Compound  Case  Method  Remark  Result
otherwise H-terminated Si(001)-(2×1)  reaction Br* + H* → HBr(g) (recombinative desorption) at the two atoms of one dimer (Ge-Br and Ge-H), 2.36 nm² cell  ωB97M-V//r2SCAN+rVV10  r2SCAN+rVV10 missed its lab check on barriers; the saddle may be that of another motion  E_act 2.07 eV; E_a,rev (from adsorbed products) 0.03 eV; overall reaction barrier, maximum energy rise from any state to a subsequent state, including product desorption 2.48 eV
hydroxylated α-cristobalite SiO₂(101) with 4.9 single silanols per nm²  reaction O-H* + Hf(MeCp)2Me(OMe) → O-Hf(MeCp)Me(OMe)* + MeCpH (first ligand exchange), 1.63 nm² cell  r2SCAN+rVV10  this method missed its lab check on barriers  energy barrier measured from the adsorbed state 1.22 eV; transition state energy with respect to the isolated reactants 0.02 eV; E_a,rev (from adsorbed products) 0.83 eV; overall reaction barrier, maximum energy rise from any state to a subsequent state, including product desorption 1.22 eV
adsorbate-free Si(001)-2×1 with SB steps in the rebonded configuration  reaction SiH3Cl(g) → SiH2Cl* + H* (dissociative adsorption) at two neighbouring rebonded atoms at a step's foot (bare Si and bare Si), 4.73 nm² cell  r2SCAN+rVV10  this method missed its lab check on barriers; the steps were kept buckled, though a level form with spins is lower in some methods  energy barrier measured from the adsorbed state 0.13 eV; transition state energy with respect to the isolated reactants -0.36 eV; max(E_j − E_i) over all states i and later states j of the reaction path 0.13 eV